DFT results

When substitutional Cu on the Ta site in amorphous Ni50Ta50 (mean over sites) is calculated with DFT-r2SCAN (remark: this method missed its lab check; a learned potential made the glass; only 2 sites gave a value; sites were chosen for an easy hop of the host's atom), the ΔQ relative to Ta self-diffusion (ΔEm − Eb, vacancy mechanism, Eb > 0 for attraction) is 0.53 eV.

When Pd on Ta's site in amorphous Ru50Ta50 (mean over sites) is calculated with DFT-r2SCAN (remark: this method missed its lab check; a learned potential made the glass; only 2 sites gave a value; sites were chosen for an easy hop of the host's atom), the ΔQ relative to Ta self-diffusion (ΔEm − Eb, vacancy mechanism, Eb > 0 for attraction) is 0.19 eV.

When substitutional Ir on the Ta site in amorphous Ta36Si14N50 (mean over sites) is calculated with PBEsol on r2SCAN geometries (remark: not checked against measurements; a learned potential made the glass; some hops end in hardly any well; some hops differ from the host atom's; only 1 site gave a value; sites were chosen for an easy hop of the host's atom), the ΔQ relative to Ta self-diffusion (ΔEm − Eb, vacancy mechanism, Eb > 0 for attraction) is 0.86 eV.

We ran DFT-r2SCAN on substitutional Rh on the Ta site in amorphous Ni50Ta50 (mean over sites) (remark: this method missed its lab check; a learned potential made the glass; only 2 sites gave a value; sites were chosen for an easy hop of the host's atom) and found that its ΔQ relative to Ta self-diffusion (ΔEm − Eb, vacancy mechanism, Eb > 0 for attraction) is 0.85 eV.

We ran PBEsol on r2SCAN geometries on substitutional Ge on the Ta site in amorphous TaN (mean over sites) (remark: not checked against measurements; a learned potential made the glass; some hops don't start from their lowest state; some hops end in hardly any well; the glass settled further at some sites; some hops differ from the host atom's; sites were chosen for an easy hop of the host's atom) and found that its ΔQ relative to Ta self-diffusion (ΔEm − Eb, vacancy mechanism, Eb > 0 for attraction) is -1.33 eV.

When Re on Ta's site in amorphous Ru50Ta50 (mean over sites) is calculated with PBEsol on r2SCAN geometries (remark: the same calculation in r2SCAN missed its lab check; a learned potential made the glass; only 1 site gave a value; sites were chosen for an easy hop of the host's atom), the ΔQ relative to Ta self-diffusion (ΔEm − Eb, vacancy mechanism, Eb > 0 for attraction) is 0.26 eV.

We ran RPBE on r2SCAN geometries on Ru on Ta's site in amorphous Ru50Ta50 (mean over sites) (remark: the same calculation in r2SCAN missed its lab check; a learned potential made the glass; only 1 site gave a value; sites were chosen for an easy hop of the host's atom) and found that its ΔQ relative to Ta self-diffusion (ΔEm − Eb, vacancy mechanism, Eb > 0 for attraction) is 0.28 eV.

We ran DFT-r2SCAN on substitutional Si on the Ta site in amorphous Cu50Ta50 (mean over sites) (remark: this method missed its lab check; a learned potential made the glass; only 1 site gave a value; sites were chosen for an easy hop of the host's atom) and found that its ΔQ relative to Ta self-diffusion (ΔEm − Eb, vacancy mechanism, Eb > 0 for attraction) is 0.26 eV.

When substitutional Ir on the Ta site in amorphous Ni50Ta50 (mean over sites) is calculated with RPBE on r2SCAN geometries (remark: the same calculation in r2SCAN missed its lab check; a learned potential made the glass; only 2 sites gave a value; sites were chosen for an easy hop of the host's atom), the ΔQ relative to Ta self-diffusion (ΔEm − Eb, vacancy mechanism, Eb > 0 for attraction) is 1.05 eV.

We ran RPBE on r2SCAN geometries on substitutional W on the Ta site in amorphous Ni50Ta50 (mean over sites) (remark: the same calculation in r2SCAN missed its lab check; a learned potential made the glass; only 2 sites gave a value; sites were chosen for an easy hop of the host's atom) and found that its ΔQ relative to Ta self-diffusion (ΔEm − Eb, vacancy mechanism, Eb > 0 for attraction) is 0.70 eV.

When substitutional W on the Ta site in amorphous Ru50Ta50 (mean over sites) is calculated with RPBE on r2SCAN geometries (remark: the same calculation in r2SCAN missed its lab check; a learned potential made the glass; only 1 site gave a value; sites were chosen for an easy hop of the host's atom), the ΔQ relative to Ta self-diffusion (ΔEm − Eb, vacancy mechanism, Eb > 0 for attraction) is 0.11 eV.

When substitutional Ir on the Ta site in amorphous Ru50Ta50 (mean over sites) is calculated with DFT-r2SCAN (remark: this method missed its lab check; a learned potential made the glass; only 1 site gave a value; sites were chosen for an easy hop of the host's atom), the ΔQ relative to Ta self-diffusion (ΔEm − Eb, vacancy mechanism, Eb > 0 for attraction) is 0.35 eV.

We ran PBEsol on r2SCAN geometries on substitutional Ga on the Ta site in amorphous Ta4N5 (mean over sites) (remark: not checked against measurements; a learned potential made the glass; only 1 site gave a value; sites were chosen for an easy hop of the host's atom) and found that its ΔQ relative to Ta self-diffusion (ΔEm − Eb, vacancy mechanism, Eb > 0 for attraction) is -0.61 eV.

We ran PBEsol on r2SCAN geometries on substitutional Al on the Ta site in amorphous Ru50Ta50 (mean over sites) (remark: the same calculation in r2SCAN missed its lab check; a learned potential made the glass; only 1 site gave a value; sites were chosen for an easy hop of the host's atom) and found that its ΔQ relative to Ta self-diffusion (ΔEm − Eb, vacancy mechanism, Eb > 0 for attraction) is -1.02 eV.

We ran PBEsol on r2SCAN geometries on Ru on Ta's site in amorphous Ni50Ta50 (mean over sites) (remark: the same calculation in r2SCAN missed its lab check; a learned potential made the glass; only 2 sites gave a value; sites were chosen for an easy hop of the host's atom) and found that its ΔQ relative to Ta self-diffusion (ΔEm − Eb, vacancy mechanism, Eb > 0 for attraction) is 1.07 eV.

We ran RPBE on r2SCAN geometries on Ag on Ta's site in amorphous Ta50N32O18 (mean over sites) (remark: not checked against measurements; a learned potential made the glass; some hops differ from the host atom's; only 2 sites gave a value; sites were chosen for an easy hop of the host's atom) and found that its ΔQ relative to Ta self-diffusion (ΔEm − Eb, vacancy mechanism, Eb > 0 for attraction) is -0.83 eV.